| compound | space group | method | result |
|---|---|---|---|
| trigonal NpAgCs₂I₆ | P3̄m1 | r2SCAN+rVV10 | effective density of valence states at 300 K 9.7e+20 per cm³; distance to the next valence band of its spin 0.04 eV; distance to the valence top of the other spin 0.69 eV |
| monoclinic EuRb₃F₇ | Cm | r²SCAN | effective density of valence states at 300 K 9.7e+20 per cm³; distance to the next valence band of its spin 0.00 eV; distance to the valence top of the other spin 0.10 eV |
| rhombohedral CrCo₂TlCl₈ | R3̄ | r2SCAN+U+rVV10 | effective density of valence states at 300 K 9.3e+20 per cm³; distance to the next valence band of its spin 0.00 eV; distance to the valence top of the other spin 0.09 eV |
| Sr2PtAmO6 | P21/c | r²SCAN | effective density of valence states at 300 K 2.6e+20 per cm³; distance to the next valence band of its spin 0.00 eV; distance to the valence top of the other spin 0.47 eV |
| monoclinic Sr₃AtO₇ | Cm | r²SCAN | effective density of valence states at 300 K 1.3e+20 per cm³; distance to the next valence band of its spin 0.17 eV; distance to the valence top of the other spin 0.10 eV |
| Np3S5 | Pnma | r²SCAN | effective density of valence states at 300 K 1.2e+20 per cm³; distance to the next valence band of its spin 0.00 eV; distance to the valence top of the other spin 0.99 eV |
| CsLiVCl6 | P312 | r2SCAN+U+rVV10 | effective density of valence states at 300 K 5.5e+20 per cm³; distance to the next valence band of its spin 0.41 eV; distance to the valence top of the other spin 0.50 eV |
| tetragonal Mo₂EuNaO₈ | I4̄ | r²SCAN | effective density of valence states at 300 K 1.7e+20 per cm³; distance to the next valence band of its spin 0.00 eV; distance to the valence top of the other spin 0.12 eV |
| tetragonal ScMnNaF₆ | P4₂nm | r2SCAN+U | effective density of valence states at 300 K 1.3e+21 per cm³; distance to the next valence band of its spin 0.00 eV; distance to the valence top of the other spin 2.73 eV |
| tetragonal CoCuTlCl₄ | I4̄ | r2SCAN+U+rVV10 | effective density of valence states at 300 K 2e+20 per cm³; distance to the next valence band of its spin 0.17 eV; distance to the valence top of the other spin 0.10 eV |
| triclinic Fe₂SrTlBr₈ | P1 | r2SCAN+U+rVV10 | effective density of valence states at 300 K 6.9e+20 per cm³; distance to the next valence band of its spin 0.66 eV; distance to the valence top of the other spin 0.58 eV |
| orthorhombic VSr₂S₄ | Pnn2 | r2SCAN+rVV10 | effective density of valence states at 300 K 4.6e+20 per cm³; distance to the next valence band of its spin 0.00 eV; distance to the valence top of the other spin 1.48 eV |
| monoclinic RhH₂F₆ | C2/c | r2SCAN+rVV10 | effective density of valence states at 300 K 1.5e+21 per cm³; distance to the next valence band of its spin 0.00 eV; distance to the valence top of the other spin 0.28 eV |
| triclinic Ti₃MgLa₄O₁₂ | P1̄ | r2SCAN+U | effective density of valence states at 300 K 2.2e+20 per cm³; distance to the next valence band of its spin 0.09 eV |
| triclinic Mn₅MgO₉F | P1 | r2SCAN+U | effective density of valence states at 300 K 1.7e+21 per cm³; distance to the next valence band of its spin 0.11 eV; distance to the valence top of the other spin 0.01 eV |
| triclinic Mo₁₆GdO₄₄ | P1 | r2SCAN+U | effective density of valence states at 300 K 1.8e+20 per cm³; distance to the next valence band of its spin 0.40 eV; distance to the valence top of the other spin 0.56 eV |
| La5GdN6 | P1 | r²SCAN | effective density of valence states at 300 K 2.2e+19 per cm³; distance to the next valence band of its spin 0.17 eV; distance to the valence top of the other spin 0.02 eV |
| cubic Cu₃Gd₃Sb₄ | I4̄3d | r²SCAN | effective density of valence states at 300 K 3.2e+19 per cm³; distance to the next valence band of its spin 0.00 eV; distance to the valence top of the other spin 0.04 eV |
| C30H24Mo4N6Ni2O14 | P-1 | r2SCAN+rVV10 | effective density of valence states at 300 K 2.1e+20 per cm³; distance to the next valence band of its spin 0.13 eV; distance to the valence top of the other spin 0.32 eV |
| triclinic RuPbF₆ | P1̄ | r²SCAN | effective density of valence states at 300 K 1.5e+20 per cm³; distance to the next valence band of its spin 2.72 eV; distance to the valence top of the other spin 0.65 eV |
| rhombohedral CrLiNa₂Cl₆ | R3 | r2SCAN+U | effective density of valence states at 300 K 4.7e+20 per cm³; distance to the next valence band of its spin 0.01 eV; distance to the valence top of the other spin 0.23 eV |
| cubic GdKCs₂At₆ | Fm3̄m | r2SCAN+rVV10 | effective density of valence states at 300 K 2.6e+20 per cm³; distance to the next valence band of its spin 0.00 eV; distance to the valence top of the other spin 0.01 eV |
| cubic IrAmNaH₆ | F4̄3m | r²SCAN | effective density of valence states at 300 K 3.8e+21 per cm³; distance to the next valence band of its spin 0.00 eV |
| monoclinic CrTl₃Br₆ | P2₁/c | r2SCAN+U+rVV10 | effective density of valence states at 300 K 4e+19 per cm³; distance to the next valence band of its spin 0.00 eV; distance to the valence top of the other spin 0.02 eV |
| CsPu2Cl5 | Immm | r2SCAN+rVV10 | effective density of valence states at 300 K 6.3e+20 per cm³; distance to the next valence band of its spin 0.00 eV |
| monoclinic GdVO₈Se₂ | P2₁/m | r²SCAN | effective density of valence states at 300 K 4.6e+19 per cm³; distance to the next valence band of its spin 0.08 eV; distance to the valence top of the other spin 0.01 eV |
| tetragonal Sn₂MnO₆ | P4₂/mnm | r2SCAN+U | effective density of valence states at 300 K 2.5e+19 per cm³; distance to the next valence band of its spin 0.35 eV; distance to the valence top of the other spin 0.11 eV |
| SrV4O8 | C2/m | r2SCAN+U | effective density of valence states at 300 K 7.3e+19 per cm³; distance to the next valence band of its spin 0.25 eV; distance to the valence top of the other spin 2.43 eV |
| triclinic V₂P₃O₁₂ | P1̄ | r2SCAN+U | effective density of valence states at 300 K 8e+20 per cm³; distance to the next valence band of its spin 0.12 eV; distance to the valence top of the other spin 1.02 eV |
| rhombohedral MnRa₂B₆O₁₂ | R3̄ | r2SCAN+U | effective density of valence states at 300 K 4e+20 per cm³; distance to the next valence band of its spin 0.03 eV; distance to the valence top of the other spin 1.67 eV |
| C24H32CuN4O6 | P-1 | r2SCAN+rVV10 | effective density of valence states at 300 K 5e+20 per cm³; distance to the next valence band of its spin 0.48 eV; distance to the valence top of the other spin 0.38 eV |
| monoclinic Fe₄B₆O₁₂S | Cm | r2SCAN+U | effective density of valence states at 300 K 1.4e+21 per cm³; distance to the next valence band of its spin 0.05 eV; distance to the valence top of the other spin 0.01 eV |